transition-state theory on optB88-vdW//r2SCAN+rVV10 (no better than guessing on published processes) gives the initial uptake of Mo(CO)6 with no inhibitor on bare Mo(110) versus amorphous SiO2 with 4.1 Si-CH3 per nm² (precursor at 10 Pa) (remark: r2SCAN+rVV10 missed its lab check on sticking probabilities; first steps on ideal surfaces, not a film's selectivity; one patch of a glass that a learned potential made; the slab may have a lower form; this approach missed its lab check on selectivity; uptake on Mo(110) may be too high) a log10 of the uptake rate on Mo(110) over that on methylated SiO2 (150 °C) of 11.2, a log10 of the uptake rate on Mo(110) over that on methylated SiO2 (250 °C) of 9.6 and a log10 of the uptake rate on Mo(110) over that on methylated SiO2 (350 °C) of 8.6.